Simulation summary

| compound | system | theory | remark | result |
|---|---|---|---|---|
| lead-doped Si₃Ge (P-4m2) containing 7.5×10²⁰ cm⁻³ of substitutional Pb_Ge (6.25% of that sublattice) | ordered alloy, periodic array of neutral dopants, at the undoped r2SCAN lattice, no spin-orbit coupling | r2SCAN | not checked against measurements | band velocity relative to the undoped band's (corrected for the array's band folding, conduction band, at the level that one electron per dopant would reach) 1; spectral weight kept by the unfolded band (conduction band, at the level that one electron per dopant would reach) 98 %; share of the band on Pb (conduction band, at the level that one electron per dopant would reach) 2.2 %; share of the band on the replaced atom before doping (conduction band, at the level that one electron per dopant would reach) 1.7 % |
| 3C-SiC (F-43m) with V on 3.12% of the Si sites (1.5×10²¹ cm⁻³) | periodic array of neutral dopants, at the undoped r2SCAN lattice, site symmetry -42m, no spin-orbit coupling | LAK on r2SCAN geometries | not checked against measurements; another form is close in energy, and other methods may prefer it | band velocity relative to the undoped band's (corrected for the array's band folding, conduction band, at the level that one electron per dopant would reach) 0.75; spectral weight kept by the unfolded band (conduction band, at the level that one electron per dopant would reach) 62 %; share of the band on V (conduction band, at the level that one electron per dopant would reach) 34 %; share of the band on the replaced atom before doping (conduction band, at the level that one electron per dopant would reach) 2.3 % |
| In-site-doped InGaZnO₄ (R3m, B/(B + In) = 6.25 at.%, N_B = 7.7×10²⁰ cm⁻³) | crystal with Ga and Zn in separate layers, periodic array of neutral dopants, at the undoped r2SCAN lattice, site symmetry 3m, no spin-orbit coupling | r2SCAN | not checked against measurements; another form is close in energy, and other methods may prefer it | band velocity relative to the undoped band's (corrected for the array's band folding, conduction band, at the level that one electron per dopant would reach) 0.97; spectral weight kept by the unfolded band (conduction band, at the level that one electron per dopant would reach) 95 %; share of the band on B (conduction band, at the level that one electron per dopant would reach) 0.4 %; share of the band on the replaced atom before doping (conduction band, at the level that one electron per dopant would reach) 1.8 % |
| Te-site-doped CdTe (F-43m) with 4.5×10²⁰ N atoms per cm³ (3.12% of that sublattice) | periodic array of neutral dopants, at the undoped r2SCAN+rVV10 lattice, no spin-orbit coupling | r2SCAN | not checked against measurements | band velocity relative to the undoped band's (corrected for the array's band folding, at the Fermi surface) 0.94; spectral weight kept by the unfolded band (at the Fermi surface) 92 %; share of the band on N (at the Fermi surface) 1.7 %; share of the band on the replaced atom before doping (at the Fermi surface) 2.6 % |
| cubic SrTiO3 (Pm-3m) with La on 12.5% of the Sr sites (2.1×10²¹ cm⁻³) | periodic array of neutral dopants, at the undoped r2SCAN lattice, no spin-orbit coupling | r2SCAN | not checked against measurements; forms that distort the whole host were lower | band velocity relative to the undoped band's (corrected for the array's band folding, at the Fermi surface) 0.96; spectral weight kept by the unfolded band (at the Fermi surface) 98 %; share of the band on La (at the Fermi surface) 1.0 %; share of the band on the replaced atom before doping (at the Fermi surface) 0.1 % |
| InAs (F-43m) with Ga on 1.56% of the In sites (2.8×10²⁰ cm⁻³) | periodic array of neutral dopants, at the undoped r2SCAN+rVV10 lattice, no spin-orbit coupling | TASK on r2SCAN geometries | not checked against measurements | band velocity relative to the undoped band's (corrected for the array's band folding, conduction band, at the level that one electron per dopant would reach) 1; spectral weight kept by the unfolded band (conduction band, at the level that one electron per dopant would reach) 99 %; share of the band on Ga (conduction band, at the level that one electron per dopant would reach) 1.9 %; share of the band on the replaced atom before doping (conduction band, at the level that one electron per dopant would reach) 0.9 % |
| GaN (P63mc) with Mn on 2.78% of the Ga sites (1.2×10²¹ cm⁻³) | periodic array of neutral dopants, at the undoped r2SCAN lattice, site symmetry 3m, no spin-orbit coupling | HSE06 on r2SCAN geometries | not checked against measurements | band velocity relative to the undoped band's (corrected for the array's band folding, conduction band, at the level that one electron per dopant would reach) 0.97; spectral weight kept by the unfolded band (conduction band, at the level that one electron per dopant would reach) 95 %; share of the band on Mn (conduction band, at the level that one electron per dopant would reach) 3.0 %; share of the band on the replaced atom before doping (conduction band, at the level that one electron per dopant would reach) 1.0 % |
| P-site-doped InP (F-43m) with 6.1×10²⁰ N atoms per cm³ (3.12% of that sublattice) | periodic array of neutral dopants, at the undoped r2SCAN+rVV10 lattice, no spin-orbit coupling | HSE06 on r2SCAN geometries | not checked against measurements | band velocity relative to the undoped band's (corrected for the array's band folding, conduction band, at the level that one electron per dopant would reach) 0.91; spectral weight kept by the unfolded band (conduction band, at the level that one electron per dopant would reach) 91 %; share of the band on N (conduction band, at the level that one electron per dopant would reach) 1.6 %; share of the band on the replaced atom before doping (conduction band, at the level that one electron per dopant would reach) 1.2 % |
| oxygen-doped Si₃Ge (P-4m2) containing 7.5×10²⁰ cm⁻³ of substitutional O_Ge (6.25% of that sublattice) | ordered alloy, periodic array of neutral dopants, at the undoped r2SCAN lattice, site symmetry mm2, no spin-orbit coupling | TASK on r2SCAN geometries | not checked against measurements | band velocity relative to the undoped band's (corrected for the array's band folding, conduction band, at the level that one electron per dopant would reach) 0.91; spectral weight kept by the unfolded band (conduction band, at the level that one electron per dopant would reach) 82 %; share of the band on O (conduction band, at the level that one electron per dopant would reach) 1.5 %; share of the band on the replaced atom before doping (conduction band, at the level that one electron per dopant would reach) 1.6 % |
| GaN (space group P63mc) doped with 1.2×10²¹ cm⁻³ Sb (2.78% of the N sublattice) | periodic array of neutral dopants, at the undoped r2SCAN lattice, no spin-orbit coupling | TASK on r2SCAN geometries | not checked against measurements | band velocity relative to the undoped band's (corrected for the array's band folding, conduction band, at the level that one electron per dopant would reach) 0.98; spectral weight kept by the unfolded band (conduction band, at the level that one electron per dopant would reach) 88 %; share of the band on Sb (conduction band, at the level that one electron per dopant would reach) 0.9 %; share of the band on the replaced atom before doping (conduction band, at the level that one electron per dopant would reach) 1.8 % |
| anatase TiO2 (I41/amd) with Hf on 6.25% of the Ti sites (1.8×10²¹ cm⁻³) | periodic array of neutral dopants, at the undoped r2SCAN lattice, no spin-orbit coupling | HSE06 on r2SCAN geometries | not checked against measurements | band velocity relative to the undoped band's (corrected for the array's band folding, conduction band, at the level that one electron per dopant would reach) 1.02; spectral weight kept by the unfolded band (conduction band, at the level that one electron per dopant would reach) 93 %; share of the band on Hf (conduction band, at the level that one electron per dopant would reach) 0.5 %; share of the band on the replaced atom before doping (conduction band, at the level that one electron per dopant would reach) 6.0 % |
| MgZnO₂, Pmc2₁ phase, with 12.5% of Zn replaced by In (2.6 × 10^21 cm^-3) | ordered alloy, periodic array of neutral dopants, at the undoped r2SCAN lattice, no spin-orbit coupling | r2SCAN | not checked against measurements | band velocity relative to the undoped band's (corrected for the array's band folding, at the Fermi surface) 0.96; spectral weight kept by the unfolded band (at the Fermi surface) 75 %; share of the band on In (at the Fermi surface) 28 %; share of the band on the replaced atom before doping (at the Fermi surface) 3.9 % |
| WSe₂ (2H polytype, P63/mmc) containing 6.7×10²⁰ Si atoms per cm³ on 2.08% of its Se lattice sites | bulk layered crystal, periodic array of neutral dopants, at the undoped r2SCAN+rVV10 lattice, no spin-orbit coupling | r2SCAN on r2SCAN+rVV10 geometries | not checked against measurements | band velocity relative to the undoped band's (corrected for the array's band folding, valence band, at the level that one hole per dopant would reach) 0.77; spectral weight kept by the unfolded band (valence band, at the level that one hole per dopant would reach) 74 %; share of the band on Si (valence band, at the level that one hole per dopant would reach) 1.5 %; share of the band on the replaced atom before doping (valence band, at the level that one hole per dopant would reach) 0.5 % |
| Te-site-doped CdTe (F-43m) with 2.3×10²⁰ N atoms per cm³ (1.56% of that sublattice) | periodic array of neutral dopants, at the undoped r2SCAN+rVV10 lattice, no spin-orbit coupling | LAK on r2SCAN geometries | not checked against measurements | band velocity relative to the undoped band's (corrected for the array's band folding, at the Fermi surface) 0.96; spectral weight kept by the unfolded band (at the Fermi surface) 97 %; share of the band on N (at the Fermi surface) 1.4 %; share of the band on the replaced atom before doping (at the Fermi surface) 1.3 % |
| GaP (F-43m) at 6.25% Si occupancy of the P site (1.5×10²¹ Si atoms per cm³) | periodic array of neutral dopants, at the undoped r2SCAN lattice, no spin-orbit coupling | r2SCAN | not checked against measurements; the mass is rough, as the band is strongly mixed | band velocity relative to the undoped band's (corrected for the array's band folding, at the Fermi surface) 1.02 |
| F-doped In₂O₃ (Ia-3, 4.8×10²⁰ cm⁻³, 1.04% of O sites substituted) | periodic array of neutral dopants, at the undoped r2SCAN lattice, no spin-orbit coupling | r2SCAN | not checked against measurements | band velocity relative to the undoped band's (corrected for the array's band folding, at the Fermi surface) 1; spectral weight kept by the unfolded band (at the Fermi surface) 99 %; share of the band on F (at the Fermi surface) 0.2 %; share of the band on the replaced atom before doping (at the Fermi surface) 0.4 % |
| Te-site-doped CdTe (F-43m) with 2.3×10²⁰ P atoms per cm³ (1.56% of that sublattice) | periodic array of neutral dopants, at the undoped r2SCAN+rVV10 lattice, no spin-orbit coupling | LAK on r2SCAN geometries | not checked against measurements | band velocity relative to the undoped band's (corrected for the array's band folding, at the Fermi surface) 0.96; spectral weight kept by the unfolded band (at the Fermi surface) 94 %; share of the band on P (at the Fermi surface) 3.4 %; share of the band on the replaced atom before doping (at the Fermi surface) 1.3 % |
| germanium-doped InAlP₂ (P-4m2) containing 3.4×10²⁰ cm⁻³ of substitutional Ge_Al (3.12% of that sublattice) | ordered alloy, periodic array of neutral dopants, at the undoped r2SCAN lattice, no spin-orbit coupling | TASK on r2SCAN geometries | not checked against measurements | band velocity relative to the undoped band's (corrected for the array's band folding, conduction band, at the level that one electron per dopant would reach) 1.04; spectral weight kept by the unfolded band (conduction band, at the level that one electron per dopant would reach) 99 %; share of the band on Ge (conduction band, at the level that one electron per dopant would reach) 2.7 %; share of the band on the replaced atom before doping (conduction band, at the level that one electron per dopant would reach) 0.5 % |
| Zn₂SnO₄ (P₄₁₂₂) with W at 1.5×10²¹ cm⁻³ on 6.25% of Zn sites | periodic array of neutral dopants, site beside 6 O, at the undoped r2SCAN lattice, site symmetry 2, no spin-orbit coupling | r2SCAN | not checked against measurements | band velocity relative to the undoped band's (corrected for the array's band folding, at the Fermi surface) 0.96; spectral weight kept by the unfolded band (at the Fermi surface) 95 %; share of the band on W (at the Fermi surface) 3.6 %; share of the band on the replaced atom before doping (at the Fermi surface) 1.1 % |
| GaN (P63mc) with Zr on 2.78% of the Ga sites (1.2×10²¹ cm⁻³) | periodic array of neutral dopants, at the undoped r2SCAN lattice, no spin-orbit coupling | r2SCAN | not checked against measurements | band velocity relative to the undoped band's (corrected for the array's band folding, at the Fermi surface) 0.96; spectral weight kept by the unfolded band (at the Fermi surface) 94 %; share of the band on Zr (at the Fermi surface) 3.1 %; share of the band on the replaced atom before doping (at the Fermi surface) 1.0 % |
| Ga_Mg-doped MgZnO₂ (Pmc2_1, 3.12% of Mg sites, 6.6×10^20 cm^-3) | ordered alloy, periodic array of neutral dopants, at the undoped r2SCAN lattice, no spin-orbit coupling | LAK on r2SCAN geometries | not checked against measurements | band velocity relative to the undoped band's (corrected for the array's band folding, at the Fermi surface) 0.99; spectral weight kept by the unfolded band (at the Fermi surface) 95 %; share of the band on Ga (at the Fermi surface) 3.0 %; share of the band on the replaced atom before doping (at the Fermi surface) 0.3 % |
| AlAs (F-43m) at 6.25% Ge occupancy of the As site (1.4×10²¹ Ge atoms per cm³) | periodic array of neutral dopants, at the undoped r2SCAN lattice, no spin-orbit coupling | r2SCAN | not checked against measurements; the mass is rough, as the band is strongly mixed | band velocity relative to the undoped band's (corrected for the array's band folding, at the Fermi surface) 1.04 |
| WSe₂ (2H polytype, P63/mmc) containing 3.2×10²⁰ P atoms per cm³ on 1% of its Se lattice sites | bulk layered crystal, periodic array of neutral dopants, at the undoped r2SCAN+rVV10 lattice, no spin-orbit coupling | r2SCAN on r2SCAN+rVV10 geometries | not checked against measurements; the mass is rough, as the band is strongly mixed | band velocity relative to the undoped band's (corrected for the array's band folding, at the Fermi surface) 0.89 |
| Ga-site-doped GaSb (F-43m) with 5.5×10²⁰ B atoms per cm³ (3.12% of that sublattice) | periodic array of neutral dopants, at the undoped r2SCAN+rVV10 lattice, no spin-orbit coupling | r2SCAN | not checked against measurements | band velocity relative to the undoped band's (corrected for the array's band folding, conduction band, at the level that one electron per dopant would reach) 0.98; spectral weight kept by the unfolded band (conduction band, at the level that one electron per dopant would reach) 89 %; share of the band on B (conduction band, at the level that one electron per dopant would reach) 3.1 %; share of the band on the replaced atom before doping (conduction band, at the level that one electron per dopant would reach) 1.5 % |